Simulation summary

splitting of chemisorbed SiBr3Cl into adsorbed SiBr2Cl and a bromine adatom on Si-terminated TaSi2(10-12) was studied in rev-vdW-DF2, where its transition-state Si–Br bond length for the bond being broken equals 2.37 Å, its rigid-slab imaginary frequency at the first-order saddle point, given as a positive number equals 77 cm⁻¹, its transition-state net Bader charge of the adsorbate equals -0.21 e and its ZPE correction to the forward barrier equals -0.02 eV.

Within rev-vdW-DF2, the breakup of surface-bound SiBr2I into surface-bound SiBrI and Br fragments on (021)-oriented, Si-terminated C49 TiSi2 (crystal axes chosen so that a < c < b) (remark: the surface itself rearranges; the barrier may be far too high, as the path may not begin at the reactant's lowest pose) is found to have a transition-state Si–Br bond length for the bond being broken of 3.10 Å, a rigid-slab imaginary frequency at the first-order saddle point, given as a positive number of 105 cm⁻¹, a transition-state net Bader charge of the adsorbate of -0.73 e and a ZPE correction to the forward barrier of -0.01 eV.

Within rev-vdW-DF2, SiBr4* → SiBr3* + Br* on the Si-terminated tetragonal MoSi2(112) surface is found to have a transition-state Si–Br bond length for the bond being broken of 2.29 Å, a rigid-slab imaginary frequency at the first-order saddle point, given as a positive number of 90 cm⁻¹, a transition-state net Bader charge of the adsorbate of -0.48 e and a ZPE correction to the forward barrier of -0.04 eV.

Within rev-vdW-DF2, the reaction SiBr* → Br* + Si* on Si-terminated TiSi(210) (axes b < c < a) is found to have a transition-state Si–Br bond length for the bond being broken of 2.83 Å, a rigid-slab imaginary frequency at the first-order saddle point, given as a positive number of 21 cm⁻¹, a transition-state net Bader charge of the adsorbate of -0.69 e and a ZPE correction to the forward barrier of -0.01 eV.